According to PBEsol, Ge$_3$Pt$_6$Si(010) surface (Amm2, No. 38) (slab thickness = 5.2 Å) has a density of states within about 0.2 eV of the Fermi level of 0.388 states/eV per atom. At the HSEsol level, Ba$_4$CuIrZn$_2$(11$\bar{2}$0) surface (P$\bar{6}$m2, No. 187) (slab thickness = 11.1 Å) shows a density of states within about 0.2 eV of the Fermi level of 0.508 states/eV per atom. At the PBEsol level, a (100) film of SrFeCoSi2 (about 12 Å thick, with Ba for the outermost Sr) shows a density of states within about 0.2 eV of the Fermi level of 0.691 states/eV per atom, a spin polarisation near the Fermi level of -16.29 % and a largest spin moment on one atom of 1.872 μB. At the HSE06+D3(BJ) level, a two-dimensional structure of NbSeTe (R3m, No. 160) (1 ML) shows a density of states within about 0.2 eV of the Fermi level of 0.813 states/eV per atom. At the r²SCAN level, In$_2$ScZn(001) surface (Cmcm, No. 63) (slab thickness = 5.0 Å) (remark: doubtful) shows a density of states within about 0.2 eV of the Fermi level of 0.672 states/eV per atom. At the r²SCAN+SOC level, the (110) surface of TiPt2Cu (P4/mmm) (6.8 Å film) shows a density of states within about 0.2 eV of the Fermi level of 0.398 states/eV per atom. According to r²SCAN, PdNi (C2/m) has a density of states within about 0.2 eV of the Fermi level of 1.105 states/eV per atom, a mean Fermi velocity of 2.968 10⁵ m/s, a spin polarisation near the Fermi level of -77.16 % and a largest spin moment on one atom of 0.912 μB. According to HSE12s, Au$_3$Pd$_4$Sn(100) surface (I4/mmm, No. 139) (slab thickness = 4.2 Å) (remark: doubtful) has a density of states within about 0.2 eV of the Fermi level of 0.399 states/eV per atom. At the HSE06 level, the (110) surface of Ir3Co4Pt (P4mm) (7.5 Å film) shows a density of states within about 0.2 eV of the Fermi level of 0.502 states/eV per atom, a spin polarisation near the Fermi level of -19.95 % and a largest spin moment on one atom of 2.380 μB. According to r²SCAN+D3(BJ), In$_3$Sc$_2$(100) surface (P4/m, No. 83) (slab thickness = 3.5 Å) (remark: doubtful) has a density of states within about 0.2 eV of the Fermi level of 0.973 states/eV per atom. At the vdW-DF-cx level, the (100) surface of Sc2ZrIn (I4/mmm) (6.6 Å film) shows a density of states within about 0.2 eV of the Fermi level of 1.792 states/eV per atom. According to PBEsol, AsIn$_2$Sb(100) surface (P4/nmm, No. 129) (slab thickness = 8.5 Å) (remark: doubtful) has a density of states within about 0.2 eV of the Fermi level of 0.379 states/eV per atom. At the rVV10 level, a two-dimensional structure of cobalt(II) telluride (P4/nmm, No. 129) (3 monolayers) shows a density of states within about 0.2 eV of the Fermi level of 1.073 states/eV per atom. At the mBEEF level, Ag$_3$Te (P6$_3$/mmc, No. 194) shows a density of states within about 0.2 eV of the Fermi level of 0.170 states/eV per atom. According to PBEsol, RuSn$_3$Sr(100) surface (I4mm, No. 107) (slab thickness = 7.2 Å) has a density of states within about 0.2 eV of the Fermi level of 0.798 states/eV per atom. According to HSE06, C$_3$Cr$_2$Ti$_2$(110) surface (C2/m, No. 12) (slab thickness = 11.3 Å) has a density of states within about 0.2 eV of the Fermi level of 0.353 states/eV per atom. At the HSE06 level, In$_3$PtSn$_2$Y$_3$ (P$\bar{6}$2m, No. 189) shows a density of states within about 0.2 eV of the Fermi level of 0.480 states/eV per atom. At the LDA level, a thin (010)-oriented layer of Cu$_5$Sb (around 8 Å in thickness) (remark: doubtful) shows a density of states within about 0.2 eV of the Fermi level of 0.228 states/eV per atom. At the PBEsol level, TlSe-type GaInSe$_2$(100) surface (slab thickness = 12.1 Å) shows a density of states within about 0.2 eV of the Fermi level of 0.165 states/eV per atom. At the HSE06 level, a (100) film of Pd2Au2Bi (about 14 Å thick (on the ordered crystal's own axes), with Ag for the outermost Au) shows a density of states within about 0.2 eV of the Fermi level of 0.371 states/eV per atom. According to HSE06+D3(BJ), a two-dimensional structure of NbS$_8$Sn$_3$ (P2/m, No. 10) (2 monolayers) (remark: doubtful: the cells may differ in a second way, such as a distortion that only some of them made, so their differences needn't come from the stated change) has a density of states within about 0.2 eV of the Fermi level of 0.135 states/eV per atom. According to r²SCAN, Hf$_5$PtZn$_4$(101) surface (P4/mmm, No. 123) (slab thickness = 12.9 Å) has a density of states within about 0.2 eV of the Fermi level of 0.658 states/eV per atom. At the HSE06 level, the (100) surface of WCo2Pt (I-4m2) (5.5 Å film) shows a density of states within about 0.2 eV of the Fermi level of 0.302 states/eV per atom, a spin polarisation near the Fermi level of -1.04 % and a largest spin moment on one atom of 2.193 μB. At the MS-PBEl level, Mo$_2$NbW (F$\bar{4}$3m, No. 216) shows a density of states within about 0.2 eV of the Fermi level of 0.435 states/eV per atom and a mean Fermi velocity of 7.354 10⁵ m/s.